Simulation summary

According to rev-vdW-DF2, Ge2Sc2Se5 (P-3m1) has a mean electron effective mass of 0.24 m_e.